Calculated properties

| formula | symmetry | system | method | result |
|---|---|---|---|---|
| CaPdAg4 | F-43m | +1% biaxial strain in the (111) plane | DFT-HSE06 | N(E) within ~0.2 eV of EF 0.255 states/eV per atom; strain energy 1.454 meV atom⁻¹; average in-plane stress (tensile positive) 1.196 GPa |
| Mn4GaAl | #65 | -3.6% isotropic strain within the (001) plane | r²SCAN+rVV10 | N(E) within ~0.2 eV of EF 0.914 states/eV per atom; strain energy 48.33 meV atom⁻¹; average in-plane stress (tensile positive) -20.81 GPa |
| Ba2Zn3Si | #187 | - | LDA (VWN) | N(E) within ~0.2 eV of EF 0.578 states/eV per atom |
| CoInSi | P21/m | +3% biaxial strain in the (010) plane, other dimensions held | r²SCAN+rVV10 | N(E) within ~0.2 eV of EF 0.537 states/eV per atom; strain energy 24.90 meV atom⁻¹; average in-plane stress (tensile positive) 8.019 GPa |
| MnNiCu2 | #139 | using the MnPtCu2 cell parameters | DFT-PBEsol | N(E) within ~0.2 eV of EF 0.479 states/eV per atom; average Fermi velocity 4.938 10⁵ m/s; spin polarization around the Fermi energy -23.36 %; max. atomic spin moment ms 3.676 μ_B |
| LaAg3Zn2 | #191 | using the LaPt3Zn2 cell parameters | HSEsol | N(E) within ~0.2 eV of EF 0.473 states/eV per atom |
| MgYIr4 | #216 | - | N12-SX | N(E) within ~0.2 eV of EF 0.619 states/eV per atom |
| Sn3Si6C | #44 | at 4 GPa | OFR2 | N(E) within ~0.2 eV of EF 0.122 states/eV per atom |